DFT results

| Formula | Space group | Theory | Colour parameter L* | CIE 1976 a* coordinate | CIELAB b* (+ yellow, − blue) | Colour coordinate C* (CIELAB) |
|---|---|---|---|---|---|---|
| TiTa4Fe5 | P4/mmm | r²SCAN | 78 | 1 | 0.00 | 1 |
| MgTiTa intermetallic | P4/nmm | r²SCAN | 79 | 9 | 2 | 10 |
| La2TeS | R-3m | r²SCAN+rVV10 | 50 | 21 | 2 | 21 |
| SmPt₄In intermetallic | F4̄3m | r²SCAN | 81 | -4 | 1 | 4 |
| Ru5Rh | Amm2 | r²SCAN | 88 | -2 | -1 | 2 |
| rubidium ytterbium niobium oxide (Rb₂YbNb₂O₇) | I4/mmm | r²SCAN | 40 | 0.00 | -3 | 3 |
| CaHgSn | P63mc | r²SCAN | 84 | -4 | -2 | 4 |
| MgPd₆Ga intermetallic | Cmmm | r²SCAN | 82 | 0.00 | 5 | 5 |
| Sr2Mg6Al | C2/m | r²SCAN | 87 | 1 | 1 | 1 |
| Y3IrAl3Ge2 | P-62m | r²SCAN | 75 | 1 | -2 | 2 |
| rhodium tin arsenide (Rh₄Sn₃As) | Pm | r²SCAN | 77 | 0.00 | 5 | 5 |
| Zr₂NbRh₅ intermetallic | Pbam | r²SCAN | 78 | 0.00 | 2 | 2 |
| ScPd₅Pt₆ intermetallic | Immm | r²SCAN | 85 | 3 | 2 | 4 |
| SrRhAsF | P4/nmm | r²SCAN | 66 | -11 | 5 | 12 |
| strontium zinc silicide (SrZn₄Si₃) | P4/mmm | r²SCAN | 79 | 0.00 | -2 | 2 |
| La₄Ir₃Ga intermetallic | Pmm2 | r²SCAN | 79 | 0.00 | 1 | 1 |
| AgAu₃ intermetallic | P6₃/mmc | r²SCAN | 86 | 11 | 17 | 20 |
| BiTiGeO₆ | P3̄1c | r²SCAN | 53 | 0.00 | -6 | 6 |
| Ag₂ZnAl intermetallic | Cm | r²SCAN | 85 | 0.00 | -1 | 1 |
| calcium copper arsenide (CaCu₂As₂) | I4/mmm | r²SCAN | 71 | 0.00 | -1 | 1 |
| Y2Pt5Cu2Au | P4/mbm | r²SCAN | 80 | 1 | 0.00 | 1 |
| TaVMn₂ intermetallic | Pmma | r²SCAN | 78 | 1 | -1 | 1 |
| Y2PtSi2 | P4/mbm | r²SCAN | 76 | 2 | 0.00 | 2 |
| SrRhGa3 | I4mm | r²SCAN | 86 | 1 | 12 | 12 |